DFT results

At the r²SCAN level, Pr$_2$IrSi$_2$ (space group C2/m) shows a shear modulus of 55 GPa and a modulus of elasticity of 137 GPa. According to r²SCAN, CdTi(BO$_3$)$_2$ (space group R$\bar{3}$) has a shear modulus of 69 GPa and a modulus of elasticity of 181 GPa. At the r²SCAN level, Mg2CdTe3 (space group Cc) shows a shear modulus of 14 GPa and a modulus of elasticity of 37 GPa. At the r²SCAN+rVV10 level, Rh (space group Fm-3m) shows a shear modulus of 170 GPa and a modulus of elasticity of 428 GPa. When it is measured, the shear modulus is 147 GPa (fcc) and the Young's modulus is 386.4 GPa (fcc). According to r²SCAN+rVV10, CaLa4N4 (space group I4/m) has a shear modulus of 51 GPa and a modulus of elasticity of 128 GPa. At the r²SCAN level, ZrMnGe$_2$ (space group Pbam) shows a shear modulus of 79 GPa and a modulus of elasticity of 184 GPa. According to r²SCAN, TmCoSi (space group Pnma) has a shear modulus of 71 GPa and a modulus of elasticity of 176 GPa. According to r²SCAN, NiGaGe (space group F$\bar{4}$3m) has a shear modulus of 43 GPa and a modulus of elasticity of 116 GPa.